Computed values

Calculations on melilite-type Sr2MgGe2O7(100) surface (top layer O, then Sr, from the bulk band edges) with hybrid DFT (HSE06) yield an E_vac − E_CBM of 3.0 eV.